First-principles data

Compound; Space group; System; Method; Remark; Result
Co₆AlGe; P4/mmm; (113) slab; r2SCAN meta-GGA; -; surface energy 2.16 J/m2
β-AlGaO3/β-Al1.5In0.25Ga0.25O3 on β-Ga2O3(−201); -; -; a dielectric-dependent hybrid with spin–orbit coupling; this method failed a lab check: barrier for holes; hole barrier from the first layer into the second 0.00122 eV
SiC (110) (F-43m) covered by Pd₄Se (001); -; -; r²SCAN+rVV10; this method failed a lab check: work of separation; work of separation 3.46 J/m²
amorphous SiO2/HfO2 with an oxide layer of 50% Ce and 50% Ti; -; -; r2SCAN meta-GGA; a learned potential made the glass; "threshold shift -0.348 V; added thickness 2.73 Å; energy per cation from its crystalline oxide 0.350 eV"
Fm-3m Ag(111) on R-3m RbNdO2(10-14); -; -; r²SCAN+rVV10 with HSE06 band edges; "this method failed a lab check: a barrier's change between two metals on one substrate; 4f levels left out"; "electron barrier 2.30 eV; hole barrier 2.48 eV"
Ir (111)/single-layer MoS₂; -; -; r²SCAN+rVV10; -; "unrelaxed work of separation 1.49 J/m²; spacing 2.28 Å; work function of the contact 5.60 eV; change of vacuum level on adding the sheet -0.675 eV"
Sc gate electrode on a-ZrO₂; -; -; r2SCAN meta-GGA; "a learned potential made the glass; this method failed a lab check: effective work function on HfO₂"; effective work function 3.64 eV
cubic La₂O₃ (110) covered by Co₂AlSi₂ (11-20); -; -; r²SCAN+rVV10; this method failed a lab check: work of separation; work of separation 1.03 J/m²
Mo (110)/KBr (001) (rock salt structure); -; -; r²SCAN+rVV10; this method failed a lab check: a work of adhesion's change between two substrates; "work of separation 0.470 J/m²; work of adhesion (at most twice the metal's surface energy) 0.471 J/m²; contact angle 149 degrees"
Pd (111)/single-layer MoSi₂N₄; -; -; r²SCAN+rVV10 with HSE06 band edges; this method failed a lab check: a barrier's change between two contacts, against spectra; "electron barrier 0.711 eV; hole barrier 1.67 eV"
ZrTe₃ (001) covered by ZrTe (10-10); -; -; r²SCAN+rVV10; -; "work of separation 0.360 J/m²; shortest distance across 3.92 Å; contact potential -0.217 eV"
CaNiN; P4₂/mmc; (103) slab, spin-restricted; r2SCAN meta-GGA; -; surface energy 1.54 J/m2
Amm2 BaTiO3(100) on F-43m SiC(110); -; -; r²SCAN+rVV10; -; "work of separation 2.30 J/m²; shortest distance across 1.64 Å; interface dipole -1.26 eV"
Ba₂PdF₆ (111) covered by Au (100), fit 2; -; -; r²SCAN+rVV10; this method failed a lab check: work of separation; work of separation 0.321 J/m²
monoclinic BiVO₄ (010) covered by CoSn₂ (101); -; -; r²SCAN+rVV10; this method failed a lab check: work of separation; work of separation 0.567 J/m²
rhombohedral CuAlO₂ (01-12) with a BaMoO₃ (100) overlayer; -; -; r²SCAN+rVV10 with HSE06 band edges; this method failed a lab check: a barrier's change between two metals on one substrate; "electron barrier 1.91 eV; hole barrier 1.58 eV"
Ir₃Mg gate electrode on a-HfO₂; -; -; r2SCAN meta-GGA; a learned potential made the glass; "work function of the parted electrode 3.55 eV; unrelaxed work of separation 2.98 J/m²"
CdZnTe₂ (100) [zincblende (110)]/HfS₂ (0001), fit 2; -; -; r²SCAN+rVV10 with HSE06 band edges; -; "valence offset (film less substrate) 1.47 eV; conduction offset (film less substrate) 1.15 eV"
Fm-3m NdSb(100) on P63/mmc Ho(10-11); -; -; r²SCAN+rVV10; -; "work of separation 1.86 J/m²; shortest distance across 3.05 Å; contact potential 0.708 eV"
BaZnF₄ (010) covered by ZrSi₂ (021); -; -; r²SCAN+rVV10; this method failed a lab check: work of separation; work of separation 0.364 J/m²
InP (110) covered by Pb₃O₄ (100); -; -; r²SCAN+rVV10; -; "work of separation 1.37 J/m²; shortest distance across 1.57 Å; interface dipole 0.238 eV"
InGaAs₂ (112) [zincblende (110)] covered by YB₆ (110); -; -; r²SCAN+rVV10; -; "shortest distance across 2.32 Å; interface dipole -1.19 eV"
interface of Sr₀.₅Ca₀.₅SnO₃ with BaTiO₃, pseudomorphic on BaTiO₃(001); -; -; a dielectric-dependent hybrid with spin–orbit coupling; -; "hole barrier from the first layer into the second -1.01 eV; calculated first layer's gap 4.65 eV; calculated second layer's gap 3.19 eV"
Fm-3m Al(111) on P63/mmc InSe(0001), fit 2; -; -; r²SCAN+rVV10 with HSE06 band edges; this method failed a lab check: a barrier's change between two metals on one substrate; "electron barrier -0.203 eV; hole barrier 1.32 eV"
Cd₄Te₂SeS; I-4; -; r2SCAN meta-GGA; -; energy of formation -0.66 eV/atom
Zr₂Nb₂C₃; C2/m; (201) slab; r2SCAN meta-GGA; -; work function 3.48 eV
WTe2 on ZrS2; -; -; r²SCAN+rVV10 with HSE06 band edges; "unreliable, as it has next to no gap; this method failed a lab check: barrier for holes"; hole barrier from the lower sheet into the upper -2.05 eV
YCuS₂ (100)/cubic C (111); -; -; r²SCAN+rVV10 with HSE06 band edges; -; "valence offset (film less substrate) 0.791 eV; conduction offset (film less substrate) -1.86 eV"
CaS (100)/K₂HgO₂ (001); -; -; r²SCAN+rVV10 with HSE06 band edges; -; "valence offset (film less substrate) 1.41 eV; conduction offset (film less substrate) 1.51 eV"
Hf(0001) on SrHfO3(001) (orthorhombic perovskite structure); -; -; r²SCAN+rVV10; -; spacing 1.33 Å
AgI (110)/Si (111), fit 4; -; -; r²SCAN+rVV10 with HSE06 band edges; -; "valence offset (film less substrate) -0.531 eV; conduction offset (film less substrate) 0.629 eV"
Si₂CN₄ (100) covered by cubic CdSe (110); -; -; r²SCAN+rVV10; -; "work of separation 0.511 J/m²; shortest distance across 2.21 Å; interface dipole 0.203 eV"